Computed values

With HSE12s, we obtain for Y6N5F(010) (C2/m) (5.2-Å-thick slab) a calculated band-gap energy of 0.00 eV.

With r2SCAN+D3(BJ), we obtain for GdTe3 (Cmcm) a net magnetization of 1.74 μ_B/atom.

Calculations on the (001) surface of TiPt2Zn2 (C2/m) (13.3 Å film) with r2SCAN+SOC yield a work function Φ of 4.63 eV.

Calculations on the (101) surface of TiVGe (P4/nmm) (9.5 Å film) with HSE06 yield an average DOS within approximately ±0.2 eV of the Fermi level of 0.624 states/eV per atom.

Calculations on WMn2Si(110) (Fm-3m) (10.1-Å-thick slab) with HISS yield a calculated band-gap energy of 0.00 eV.

Calculations on AgAl3(110) (P4/nmm) (8.1-Å-thick slab) with PBEsol yield a calculated band-gap energy of 0.00 eV.

Calculations on Sc2Au4ZnGa(10-10) (R-3m) (6.6-Å-thick slab) with PBEsol yield a work function Φ of 4.03 eV.

Calculations on an iron-on-molybdenum substitution (Fe_Mo) in WMoRh2Co4 (Amm2) (1 of 4 replaced) with HSE06 yield an average DOS within approximately ±0.4 eV of the Fermi level of 0.406 states/eV per atom, a spin polarisation near the Fermi level of 0.47 %, a total spin moment per cell of 24.3 μ_B and a largest local magnetic moment (spin contribution) of 3.453 μ_B.

Calculations on a phosphorus-on-selenium substitution (P_Se) in stannite Cu2CdSnSe4 (1 of 16 replaced) with r2SCAN+D3(BJ) (remark: doubtful: it includes the strain energy of another functional's geometry) yield a substitutional energy of 0.98 eV.

Calculations on CrRh2(001) (I4_1/amd) (5.6-Å-thick slab) with r2SCAN (remark: doubtful) yield a work function Φ of 4.57 eV.

With HSE12s, we obtain for Ti2W (P-3m1) an average DOS within approximately ±0.4 eV of the Fermi level of 1.123 states/eV per atom.

Calculations on a neutral Al vacancy (next to 4 Sb) in Ga5Al3As2Sb6 (Pm) (32-atom cell, from the pure elements) with LDA (remark: doubtful: it includes the strain energy of another functional's geometry) yield a formation energy of 2.30 eV.

With LDA, we obtain for HfTiSnS6 (Cm) (remark: doubtful: it includes the strain energy of another functional's geometry) a formation energy per atom of -1.17 eV/atom.

Calculations on a neutral hafnium-on-titanium antisite defect (Hf_Ti) in Hf2Ti2Al3 (Cmmm) (periodic cell with 28 atoms) with r2SCAN yield an average DOS within approximately ±0.4 eV of the Fermi level of 0.521 states/eV per atom.

With r2SCAN, we obtain for La3NiAl5 (P31m) a lattice parameter along the a axis of 7.243 Å and a lattice constant c of 4.540 Å.

With PBEsol, we obtain for Y7Sc7Te2Se12 (P1) (dopants on nearby sites) (remark: doubtful: the cell, or its vacuum, may be too small for this result) a pair interaction energy (negative = attractive) of -0.038 eV.

Calculations on Cr substituting for Y in M-YTaO4 (C2/c) (1 in 4) with PBEsol yield a substitutional energy of 6.43 eV.

With r2SCAN, we obtain for Ag2CuIn4 (C2/m) a lattice parameter along the a axis of 12.48 Å, a lattice constant b of 4.360 Å, a lattice constant c of 5.753 Å, a ρ_calc of 8.295 g cm⁻³, an average nearest-neighbor distance of 2.685 Å and a cell angle beta (conventional cell) of 109.2 degrees.

Calculations on Ca2Ir4InGe3 (P-4m2) with HSEsol yield a bulk elastic modulus of 153 GPa.

With r2SCAN+rVV10, we obtain for a tin-on-antimony substitution (Sn_Sb) in FrNa2SbS4 (I-42m) (1 of 4 replaced) a substitutional energy of 0.62 eV.

Calculations on Br substituting for S (site 1 of 7) in Hf2Zr2S7Se (P3m1) (1 in 28) with r2SCAN+D3(BJ) yield a lattice parameter along the a axis of 3.664 Å, a lattice constant c of 23.75 Å, an avg. dopant–NN distance (3 neighbors) of 2.796 Å and an atomic volume change ΔΩ/Ω0 of 0.490 %.

With PBEsol, we obtain for Ca6NiSb2(10-10) (P-62m) (21.4-Å-thick slab) a specific surface energy of 0.61 J m⁻².

With HSE06, we obtain for a (010)-oriented film of Al5P3As2 (parent-cubic {110} orientation, with a thickness of about 8 Å) a calculated band-gap energy of 1.93 eV.

Calculations on IrGe2 (Fm-3m) with r2SCAN yield a formation energy per atom of -0.21 eV/atom.